Simulation summary

C3H7KN8O4 (space group P-1) | r²SCAN+rVV10 | field gradient Vzz (K) -0.72 ×10²¹ V/m² | field gradient's asymmetry (K) 0.41 | quadrupole coupling size (K) 1.06 MHz | highest NQR line (K) 0.542 MHz
CaBi2O5 (space group Cmcm) | r²SCAN | field gradient Vzz (Ca) 1.75 ×10²¹ V/m² | field gradient's asymmetry (Ca) 0.41 | quadrupole coupling size (Ca) 1.73 MHz | highest NQR line (Ca) 0.363 MHz | field gradient Vzz (Bi) -18.8 ×10²¹ V/m² | field gradient's asymmetry (Bi) 0.47
Cd2OS (space group Pnma) | r²SCAN | field gradient Vzz (O) -1.70 ×10²¹ V/m² | field gradient's asymmetry (O) 0.04 | quadrupole coupling size (O) 1.05 MHz | highest NQR line (O) 0.316 MHz | field gradient Vzz (S) 3.41 ×10²¹ V/m² | field gradient's asymmetry (S) 0.00
K3In(AsO4)2 (space group C2/m) | r²SCAN | field gradient Vzz (In) 3.26 ×10²¹ V/m² | field gradient's asymmetry (In) 0.48 | quadrupole coupling size (In) 60.8 MHz | highest NQR line (In) 9.94 MHz | field gradient Vzz (As) -4.38 ×10²¹ V/m² | field gradient's asymmetry (As) 0.55
ScCrAsO6 (space group P42nm) | r²SCAN+U | field gradient Vzz (Sc) 2.38 ×10²¹ V/m² | field gradient's asymmetry (Sc) 0.52 | quadrupole coupling size (Sc) 12.6 MHz | highest NQR line (Sc) 2.63 MHz | field gradient Vzz (Cr) -9.01 ×10²¹ V/m² | field gradient's asymmetry (Cr) 0.16
Ca(PF6)F (space group P-1) | r²SCAN | field gradient Vzz (Ca) 3.20 ×10²¹ V/m² | field gradient's asymmetry (Ca) 0.47 | quadrupole coupling size (Ca) 3.16 MHz | highest NQR line (Ca) 0.662 MHz | field gradient Vzz (P) -2.44 ×10²¹ V/m² | field gradient's asymmetry (P) 0.16
SrNi4C (space group P6/mmm) | r²SCAN | field gradient Vzz (C) 0.28 ×10²¹ V/m² | field gradient's asymmetry (C) 0.00
FrAs4O6I (space group P6/mmm) | r²SCAN+rVV10 | field gradient Vzz (O) 10.5 ×10²¹ V/m² | field gradient's asymmetry (O) 0.86 | quadrupole coupling size (O) 6.50 MHz | highest NQR line (O) 1.76 MHz | field gradient Vzz (I) 2.68 ×10²¹ V/m² | field gradient's asymmetry (I) 0.00
Fe2VS4 (space group Cm) | r²SCAN | field gradient Vzz (V) -1.73 ×10²¹ V/m² | field gradient's asymmetry (V) 0.30 | quadrupole coupling size (V) 2.18 MHz | highest NQR line (V) 0.462 MHz
Sc3Zn2In3 (space group P-62m) | r²SCAN | field gradient Vzz (Sc) 2.10 ×10²¹ V/m² | field gradient's asymmetry (Sc) 0.33 | quadrupole coupling size (Sc) 11.2 MHz | highest NQR line (Sc) 2.37 MHz | field gradient Vzz (Zn) -1.72 ×10²¹ V/m² | field gradient's asymmetry (Zn) 0.00
LiPbGdSe3 (space group C2/m) | r²SCAN+rVV10 | field gradient Vzz (Gd) 1.11 ×10²¹ V/m² | field gradient's asymmetry (Gd) 0.31 | quadrupole coupling size (Gd) 34.1 MHz | highest NQR line (Gd) 17.3 MHz
NiIrPt2 (space group Cmmm) | r²SCAN | field gradient Vzz (Ni) -5.94 ×10²¹ V/m² | field gradient's asymmetry (Ni) 0.49 | quadrupole coupling size (Ni) 23.3 MHz | highest NQR line (Ni) 12.1 MHz
KCeCu2P2 (space group P-3m1) | r²SCAN | field gradient Vzz (K) -2.55 ×10²¹ V/m² | field gradient's asymmetry (K) 0.00 | quadrupole coupling size (K) 3.72 MHz | highest NQR line (K) 1.86 MHz | field gradient Vzz (Cu) 10.4 ×10²¹ V/m² | field gradient's asymmetry (Cu) 0.00
BaCu(SeO4)2 (space group P-1) | r²SCAN+U | field gradient Vzz (Ba) 7.27 ×10²¹ V/m² | field gradient's asymmetry (Ba) 0.21 | quadrupole coupling size (Ba) 41.5 MHz | highest NQR line (Ba) 20.9 MHz | field gradient Vzz (Cu) -23.5 ×10²¹ V/m² | field gradient's asymmetry (Cu) 0.05
SrAl2TiO6 (space group C2/c) | r²SCAN | field gradient Vzz (Sr) 8.72 ×10²¹ V/m² | field gradient's asymmetry (Sr) 0.37 | quadrupole coupling size (Sr) 64.3 MHz | highest NQR line (Sr) 10.6 MHz | field gradient Vzz (Al) 0.61 ×10²¹ V/m² | field gradient's asymmetry (Al) 0.92
AgTeSeBr (space group P2_1/c) | r²SCAN+rVV10 | field gradient Vzz (Br) -16.1 ×10²¹ V/m² | field gradient's asymmetry (Br) 0.58 | quadrupole coupling size (Br) 120 MHz | highest NQR line (Br) 63.6 MHz